{"compound": "ordered Sc0.5In0.5N", "space_group": "R-3m", "system": "(11-20) slab, 9.8-Å-thick slab", "method": "PBEsol", "nearest-neighbor distance averaged over all atoms [Å]": 2.155, "separation of the film's two opposite outermost atomic planes [Å]": 8.043, "shortest interatomic contact [Å]": 2.066}